Simulation summary

Q: What does DFT-LDA give for NaRb2TeF (P4/mmm)?
A: The electron effective mass m* is 0.24 m0.

Task: estimate the DFT-LDA result for tetragonal Mn2GaBi3 (P-4m2).
Answer: net magnetic moment μ 1.1 Bohr magnetons per atom

Q: What does SevenNet-0 (machine-learned potential) give for triclinic LiSrCuCl5F (P1)?
A: The compression modulus is 24 GPa.

Task: estimate the WC result for rhombohedral HfTiGe2 (R-3m).
Answer: DOS near EF (about ±0.2 eV) 0.294 states/eV per atom and ⟨vF⟩ 3.905 10⁵ m/s